DFT results

| formula | space group | system | method | remark | result | expt. |
|---|---|---|---|---|---|---|
| ordered WS1.75Se0.25 | No. 6 | - | PBE+D3(BJ) | - | shortest Se–neighbor distance in the first coordination shell 2.527 Å; longest Se–neighbour distance in the first coordination sphere 2.529 Å | - |
| CdCsClI2 | No. 47 | biaxially strained by +0.5% in the (010) plane | DFT (LDA) | - | directionally averaged hole effective mass (harmonic mean) 0.611 m₀ | - |
| ordered Al0.5Ga0.5As | No. 156 | - | PET-OMat-S (machine-learned potential) | - | cell volume per atom 23.7 Å3/atom | - |
| TaOSe | No. 65 | - | DFT-PBEsol | doubtful: it includes the strain energy of another functional's geometry | formation energy -1.53 eV per atom | - |
| SnSe | No. 63 | under uniaxial strain of -1.5% in the [100] direction, other dimensions fixed | rVV10 | - | lowest zone-center optical phonon frequency (negative if imaginary) -53.93 cm^-1 | - |
| K5PS4Cl2 | No. 38 | - | PET-MAD-S 1.6 (machine-learned potential) | - | Voigt–Reuss–Hill shear modulus 6.44 GPa; Hill Young's modulus EH 17.01 GPa; isotropic Poisson ratio (VRH) 0.321; polycrystalline longitudinal sound velocity 3.555 km/s; polycrystalline transverse sound velocity 1.826 km/s; θD^el 194.9 K | - |
| CdS | No. 194 | under uniaxial strain of +2% in the [11-20] direction, other dimensions fixed | HSE06@PBE | - | calculated minimum direct energy gap 1.527 eV | unstrained CdS (P63mc): band gap 2.42 eV (bulk) |
| TiTaAl2 | Pmmm | - | DFT-PBEsol | - | isotropic Poisson ratio (VRH) 0.284; polycrystalline longitudinal sound velocity 5.719 km/s; polycrystalline transverse sound velocity 3.139 km/s; θD^el 413.1 K | - |
| Cs3BrI2 | No. 123 | (001) biaxial strain, ε∥ = +1.5%, ε⊥ = 0 | DFT-HSE06 | - | calculated minimum direct energy gap 5.008 eV | - |
| OsGd2Si3 | No. 194 | - | PBE+U | - | lattice constant a 8.255 Å; unit-cell parameter c 8.004 Å | - |
| Sn4CuAu3 | No. 12 | biaxially strained by -1% in the (001) plane | DFT-PBE | - | density of states N(E) averaged over approximately EF ± 0.2 eV 0.345 states/eV per atom; E_strain 1.322 meV atom⁻¹; avg. in-plane stress (+ = tension) -0.915 GPa | - |
| VTaO4 | No. 65 | - | DFT-PBE | - | density of states N(E) averaged over approximately EF ± 0.2 eV 0.515 states/eV per atom; spin polarisation of the electronic states near the Fermi level 94.61 %; largest on-site spin moment 1.755 Bohr magnetons | - |